First-principles data

When Al4Pb (I4/m) is calculated with RPA@r2SCAN, the formation energy is 0.2 eV per atom.
We ran r2SCAN on CaY2S3O (Cm) and found that its mean distance from the Y site to its first shell of neighbours is 2.547 Å.
When Mg2CdO3 (P-3m1) is calculated with PBEsol, the lowest optical phonon at the zone centre (negative if imaginary) is 127.0 cm⁻¹, the mean lattice thermal conductivity at 300 K is 9.355 W/(m K), the lattice thermal conductivity across the c axis at 300 K is 10.41 W/(m K) and the mean lattice thermal conductivity at 300 K with a single isotope of each element is 9.627 W/(m K).
When CaTa2O6 (Imm2) is calculated with r2SCAN, the calculated smallest direct gap is 3.127 eV.
We ran PBEsol on Ca2CdTeO6 (R3) and found that its static dielectric constant is 13.
We ran SevenNet-l3i5 (machine-learned potential) on Ga4NP2As (R3m) and found that its volume is 19 Å³ per atom.
When SnCN2 (P63/mmc) is calculated with HSE06 (remark: doubtful), the calculated band gap is 0.4 eV.
When SrPb5Te6 (C2/m) is calculated with rev-vdW-DF2, the volume is 36 Å³ per atom.
When BaMg2As2O8 (R-3) (at 3 GPa) is calculated with r2SCAN+D4 (remark: without LO-TO splitting), the highest zone-center phonon is 922 cm⁻¹.
When ordered In0.8Al0.2N (I-4m2) is calculated with HSE06, the calculated band gap is 1.0 eV.
We ran PBEsol on CsSnTeS2 (P1) and found that its shear modulus (Hill average) is 5.32 GPa, its Young's modulus (Hill average) is 14.15 GPa, its highest zone-centre vibration of the computed cell is 439.1 cm⁻¹, its energy of mixing from CsSnS3 and CsSnTe3 in the P-1 structure is 38.69 meV/atom, its Poisson's ratio (Hill average) is 0.331 and its longitudinal speed of sound in a polycrystal is 2.248 km/s.
We ran BLYP on AgInTe2O8 (C2/m) (+1.5% biaxial strain in the (001) plane) and found that its calculated smallest direct gap is 0.585 eV.
When Cs2NaRhF6 (Fm-3m) (+3% biaxial strain in the (001) plane) is calculated with LDA, the calculated smallest direct gap is 1.830 eV.
When Hf3TeSe8 (R-3m) is calculated with rVV10, the volume is 27 Å³ per atom.
When NaBVO4 (I-4) is calculated with HSE06, the volume is 12 Å³ per atom.
We ran PBEsol on Zr4Mo (I4/m) (remark: without LO-TO splitting) and found that its highest zone-center phonon is 191 cm⁻¹.
We ran HSE06 on IrSbP (P21/c) (-1.5% biaxial strain in the (001) plane) and found that its calculated smallest direct gap is 1.514 eV.
When Ni2Si (Pmmn) is calculated with PBEsol, the formation energy is -0.6 eV per atom. In experiments on Ni2Si (anti-PbCl2 type, low-temperature form, Pnma), the formation enthalpy is -132 kJ/mol (298 K).
We ran r2SCAN on IrRuSi2 (Pmn21) and found that its volume is 14 Å³ per atom.
When LiPbSb (F-43m) is calculated with vdW-DF3-opt2, the volume is 31 Å³ per atom.
When PbCdTe2 (P3m1) is calculated with optB86b-vdW, the calculated smallest direct gap is 1.054 eV.
We ran MACE-MPA-0 (machine-learned potential) on Nb3TiC4 (Cmmm) and found that its volume is 11 Å³ per atom.
We ran r2SCAN+D3(BJ) on Zr2SnPtSe4Te4 (Cm) and found that its formation energy is -0.8 eV per atom.
When ordered Mg0.5Zn0.5Se (R-3m) (+1% biaxial strain in the (0001) plane) is calculated with r2SCAN, the energy relative to the unstrained cell is 1.780 meV/atom and the mean in-plane stress, positive in tension is 1.501 GPa.
We ran LDA on AlGaTe3 (Cc) and found that its lowest optical phonon at the zone centre (negative if imaginary) is 31.41 cm⁻¹.
We ran SevenNet-l3i5 (machine-learned potential) on CaS2 (Immm) and found that its lowest optical phonon at the zone centre (negative if imaginary) is 126.9 cm⁻¹.
When ordered Cd0.5Hg0.5S (P-4m2) (at 8 GPa) is calculated with GLLB-SC, the calculated smallest direct gap is 1.226 eV.
We ran PBEsol on Sr2Ag2NiO2Se2 (I4/mmm) and found that its bulk modulus is 75 GPa.
When BaMgAu2Zn2 (C2/m) is calculated with r2SCAN+D4, the volume is 22 Å³ per atom.
We ran optB88-vdW on ordered Sn0.25Ge0.75S0.5Se1.5 (Pm) and found that its density of states within about 0.4 eV of the Fermi level is 0.398 states/eV per atom.
We ran LAK on CrCo3 (Pm-3m) and found that its density of states within about 0.2 eV of the Fermi level is 1.367 states/eV per atom and its mean Fermi velocity is 2.188 10⁵ m/s.
We ran PET-OMAD-S (machine-learned potential) on KMg4SbBi2 (P4/mmm) (+2.4% uniaxial strain along [001]) and found that its volume is 31 Å³ per atom.